Compound; Symmetry; Theory; Remark; Result; experimental value
Cs2V4O11; C2; r2SCAN+rVV10; -; "density 4.23 g/cm³; energy above competing phases 81 meV/atom; cohesive energy 5.60 eV/atom"; -
PI₄Cl₃; P2₁/m; r2SCAN+D4; -; formation energy -0.40 eV per atom; -
MoO₂; C2/m; r2SCAN+U; -; "largest atomic moment 1.30 μB; magnetisation 0.63 T; size of the spin polarisation at Fermi level 100 %; lead of parallel spins over the best other order 24 meV per magnetic atom"; -
Cd2Ti4N3; P-3m1; DFT-r2SCAN; -; "energy above competing phases 20 meV/atom; states at Fermi level 0.55 per eV per atom"; -
KAuSb; Cmcm; DFT-PBEsol; -; magnetic moment 0.00 μB per atom; -
BiMnVO₅; P1̄; r2SCAN+U+rVV10; -; volume 13.8 Å³ per atom; -
MgIr₂P₂; P3₁21; DFT-r2SCAN; -; "density 9.22 g/cm³; energy above competing phases 147 meV/atom; cohesive energy 5.12 eV/atom"; -
NiMnCl₄; P2₁2₁2; r2SCAN+U+rVV10; -; formation energy -1.29 eV per atom; -
MgTeO₃·6H₂O; R3; r2SCAN+D3; -; volume 8.8 Å³ per atom; -
BaHg₂Bi₂; P4/nmm; DFT-r2SCAN; -; "density 9.47 g/cm³; energy above competing phases 80 meV/atom; cohesive energy 1.91 eV/atom; states at Fermi level 0.43 per eV per atom"; -
LiCu₃ZrS₄; P4̄3m; DFT-HSE06; -; calculated band gap 3.06 eV; -
Mn3ScN3; Cmcm; DFT-r2SCAN; -; volume 11.4 Å³ per atom; -
LiCoVO4; Imma; r2SCAN+U+rVV10; -; "density 4.31 g/cm³; energy above competing phases -7 meV/atom"; LiCoVO4 (spinel, Fd-3m): density = 4.24 g/cm³ (powder, X-ray density, X-ray diffraction)
HfTaReNi; F4̄3m; DFT-r2SCAN; -; magnetic moment 0.00 μB per atom; -
Cs₃Fe₂O₄; Immm; r2SCAN+rVV10; -; magnetic moment 0.00 μB per atom; -
LuHO; F4̄3m; DFT-HSE06; -; calculated band gap 5.04 eV; -
CsInSn2Te6; P-31m; HSEsol; -; "calculated least direct gap 0.81 eV; density 5.00 g/cm³; energy above competing phases 71 meV/atom"; -
K₂PtTe; Cmcm; DFT-r2SCAN; -; "density 5.40 g/cm³; energy above competing phases 157 meV/atom; cohesive energy 3.18 eV/atom"; -
LiPN2; Pna21; DFT-r2SCAN; -; "density 2.94 g/cm³; cohesive energy 4.60 eV/atom"; -
Mn₂Rh₃Sb; P3̄m1; DFT-r2SCAN; -; "largest atomic moment 4.00 μB; magnetisation 1.30 T; size of the spin polarisation at Fermi level 95 %; lead of parallel spins over the best other order 26 meV per magnetic atom"; -
(POCl₃)(Cl₂); Cm; PBE+D3; -; volume 28.6 Å³ per atom; -
WNi₆Al; P4/mmm; DFT-r2SCAN; -; "density 10.35 g/cm³; energy above competing phases 17 meV/atom; cohesive energy 5.16 eV/atom; states at Fermi level 0.78 per eV per atom"; -
LiErSe₂; R3̄m; r2SCAN+rVV10; 4f moments left out; magnetic moment 0.00 μB per atom; -
Pb₃Se₂Br₂; C2/m; HSEsol; -; magnetic moment 0.00 μB per atom; -